Formula & Space group & Case & Method & Electron affinity [eV] \\
\hline
monoclinic Hf3S4Se6Ti2 & Cm & 2D sheet, layer count 1 & vdW-DF & 5.3 \\
monoclinic indium tantalate (InTaO4) & C2/m & (001) slab, 6.6 Å thick layer & r2SCAN+D3(BJ) & 5.7 \\